CaSb [R3m], (11-20) surface, 7.2 Å film
functional: r²SCAN
mean nearest-neighbour (NN) spacing: 3.018 Å
film thickness measured between the outermost atomic centers: 5.343 Å
minimum nearest-neighbour distance: 2.906 Å

Ca3As2P [#189]
functional: BEEF-vdW
remark: doubtful: it includes the strain energy of another functional's geometry
formation energy: -1.10 eV atom⁻¹

Heusler HfCo2Ga, neutral Ga vacancy defect (VGa), 32-atom simulation cell
functional: GGA-PBEsol
N(E) within ~0.4 eV of E_F: 0.619 states/eV per atom
spin polarisation near the Fermi level: 23.57 %
total magnetic moment per cell: 4.518 μ_B
max. atomic spin moment m_s: 0.363 μ_B

Co2AgAl [P-6m2]
functional: HISS
total magnetic moment per atom: 0.96 Bohr magnetons per atom

PtPd8As2 [C2/m]
functional: GGA-PBEsol
formation energy: -0.24 eV atom⁻¹

PdCuGaO4 [#74], neutral antisite Cu on the Pd sublattice (CuPd), 28-atom simulation cell
functional: r²SCAN
mean outward relaxation of the nearest neighbours around the defect: 0.004 Å
largest displacement magnitude among host-lattice atoms: 0.059 Å

MnIr3 [P-6m2], (11-20) surface, 6.7 Å film
functional: GGA-PBEsol
remark: doubtful
N(E) within ~0.2 eV of E_F: 1.342 states/eV per atom
spin polarisation near the Fermi level: 17.32 %
max. atomic spin moment m_s: 3.413 μ_B

Ta2Cr2O11 [#166], sheet, thickness of 2 layers
functional: rVV10
electron affinity: 6.62 eV

ordered In0.8Ga0.2As0.4Sb0.6 (100) [#44], 8.9 Å thick film
functional: SCAN+rVV10
electron affinity: 4.02 eV

CaNiAl, (010) film, slab thickness of about 8 Å, indexed in the ordered cell, Ni atoms nearest the surface replaced with Co
functional: GGA-PBEsol
total magnetic moment per atom: 0.11 Bohr magnetons per atom

RuAl5 [#140], Pt at the Ru position (PtRu), substitution level 1/8
functional: HSE
remark: doubtful: it includes the strain energy of another functional's geometry
substitution energy: -1.05 eV

BaSr2Ga2Si2 (010) [#71], 12.1 Å thick film
functional: HSE12s
computed E_g: 0.00 eV

delta-Pd2Al3 [#164], Pb at the Al position (PbAl) (11-fold site), substitution level 1/27
functional: OFR2
N(E) within ~0.4 eV of E_F: 0.239 states/eV per atom

TiNiAl6 [C2]
functional: r²SCAN
formation energy: -0.31 eV atom⁻¹

KScO2 [#194]
functional: HSE
formation energy: -2.88 eV atom⁻¹

ordered W0.5Mo0.5SeTe, neutral Te vacancy defect (VTe) in a sheet, 36-atom cell, chemical potentials of the pure elements
functional: r²SCAN
defect formation energy: 2.46 eV

LiLaPtSn [#216], Au at the Pt position (AuPt), substitution level 1/8
functional: HSE
remark: doubtful: it includes the strain energy of another functional's geometry
substitution energy: 1.45 eV

LaRuSi2 [#11], Au at the Ru position (AuRu), substitution level 1/8
functional: GGA-PBEsol
substitution energy: 0.85 eV

Sc3Hf5P8 [R-3m], Cl substituting for P (next to 4 Hf and 2 Sc), 12.5% Cl
functional: WC
N(E) within ~0.4 eV of E_F: 0.330 states/eV per atom

InGaAlN3 [#9], Si at the N position (SiN) (next to 1 Al, 2 Ga and 1 In), 4.17% Si substitution
functional: evGW@r²SCAN
computed widest DOS gap near the Fermi level E_F: 1.040 eV
computed highest occupied to lowest unoccupied eigenvalue gap: 1.040 eV

CsI2Br [#62]
functional: HSEsol
computed min. direct gap: 2.870 eV

Ti4O5 [#87], Br at the O position (BrO) (4-fold site), substitution level 1/20
functional: GGA-PBEsol
N(E) within ~0.4 eV of E_F: 0.432 states/eV per atom

Zr3PtRhPdAlIn2 [#6]
functional: r²SCAN
mean interatomic distance between rhodium and its 9 nearest neighbouring atoms: 2.813 Å
mean interatomic distance between platinum and its 9 nearest neighbouring atoms: 2.855 Å

Zr4CoPd (101) [#124], 8.3 Å thick film
functional: PET-OMat-S (machine-learned potential)
surface energy: 1.57 J m⁻²